With transition-state theory on ωB97M-V//r2SCAN+rVV10, we obtain for the reaction O-H* + AlEt3 → O-AlEt2* + C2H6 (AlEt3 = triethylaluminium) at a full inhibitor layer of (dimethylamino)trimethylsilane (bound by SiMe3(NMe2) + H* → SiC3H9* + C2H7N; 0.7 per nm²) on methylated amorphous SiO₂ as a model for SiOCH, with 2.8 Si–CH₃ nm⁻² and 1.4 OH nm⁻² (1.45 nm² cell, gas at 10 Pa) (remark: not checked against measurements; one patch of a glass that a learned potential made; the slab may have a lower form; with estimated vibrations) a lg(r_net / s⁻¹) per site, competing pathways excluded, T = 150 °C of -8.8, a lg(r_net / s⁻¹) per site, competing pathways excluded, T = 250 °C of -7.5 and a lg(r_net / s⁻¹) per site, competing pathways excluded, T = 350 °C of -6.7.
With transition-state theory on HSE06-D3(BJ)//r2SCAN+rVV10, we obtain for the reaction O-H* + Ru(C6H6)(chd) → O-Ru(chd)(C6H6·H)* (Ru(C6H6)(chd) = (benzene)(1,3-cyclohexadiene)ruthenium) on a-Al₂O₃ with an OH site density of 7.2 sites/nm² (1.11 nm² cell, gas at 10 Pa) (remark: r2SCAN+rVV10 missed its lab check on sticking probabilities; a lower path may exist; includes a surface proton's move; one patch of a glass that a learned potential made; the product can fall back, so it assumes a further step that takes 1 s; the slab has a lower form; with estimated vibrations) a lg(r_net / s⁻¹) per site, competing pathways excluded, T = 150 °C of -16.4, a lg(r_net / s⁻¹) per site, competing pathways excluded, T = 250 °C of -15.2, a lg(r_net / s⁻¹) per site, competing pathways excluded, T = 350 °C of -15.2 and a lg(r_net / s⁻¹) per site, competing pathways excluded, T = 450 °C of -15.2.
With transition-state theory on rev-vdW-DF2//r2SCAN+rVV10, we obtain for the reaction Ru(EtCp)2 → Ru(EtCp)* + EtCp* (Ru(EtCp)2 = bis(ethylcyclopentadienyl)ruthenium) at a full inhibitor layer of butylphosphonic acid (bound by BuPO3H2 → PC4H10O3* + ½ H2; 5.4 per nm²) on bare W(110) (1.48 nm² cell, gas at 10 Pa) (remark: not checked against measurements; a surface atom is drawn up, over an unknown barrier; from a constrained structure, not a true saddle; its electronic state is in doubt; the final products' energy is unknown; with estimated vibrations) a lg(r_net / s⁻¹) per site, competing pathways excluded, T = 150 °C of -107.8, a lg(r_net / s⁻¹) per site, competing pathways excluded, T = 250 °C of -87.5 and a lg(r_net / s⁻¹) per site, competing pathways excluded, T = 350 °C of -73.7.
Calculations on the reaction O-H* + HfI4 → O-HfI3* + HI at a full inhibitor layer of butylphosphonic acid (bound by BuPO3H2 + OH* → PC4H10O3* + H2O; 3.3 per nm²) on a-HfO₂ with an OH site density of 6.7 sites/nm² (1.19 nm² cell, gas at 10 Pa) with transition-state theory on rev-vdW-DF2//r2SCAN+rVV10 (remark: not checked against measurements; from a constrained structure, not a true saddle; one patch of a glass that a learned potential made; the true top may be higher; with estimated vibrations) yield a lg(r_net / s⁻¹) per site, competing pathways excluded, T = 150 °C of -12.1, a lg(r_net / s⁻¹) per site, competing pathways excluded, T = 250 °C of -10.2 and a lg(r_net / s⁻¹) per site, competing pathways excluded, T = 350 °C of -8.9.